r²SCAN+U run on LiIrMo3O8 in P6_3mc finished: net magnetic moment = 0.00 μB/atom
r²SCAN+U run on Mn2HF3 in P4_2/m finished: net magnetic moment = 0.00 μB/atom